Computed values

Within r2SCAN meta-GGA, vacancy-compensated Al-doped Pca2₁ Hf0.5Zr0.5O2, Al on 6.25% of cation sites and vacancies on 1.56% of O sites (in-plane cell vectors of the polar phase's (111) plane scaled by 0% biaxial strain, own orientation of lowest energy, one special quasi-random Hf15Zr15Al2O63 cell) (remark: not checked against measurements) is found to have a shortest pseudocubic lattice parameter of 5.032 Å, a pseudocubic lattice parameter bpc, with apc ≤ bpc ≤ cpc of 5.058 Å and a longest cell edge in the pseudocubic setting of 5.266 Å.